Computed values

ZnO (001) in Pnma, 7.8 Å film
functional: r²SCAN
γ_surf: 0.61 J m⁻²

Cs8Rb2KNaAs4 in Imm2
functional: OFR2
remark: doubtful: it includes the strain energy of another functional's geometry
enthalpy of mixing ΔH_mix from the P-6m2 end members Cs4RbKAs2 and Cs4RbNaAs2: -0.803 meV atom⁻¹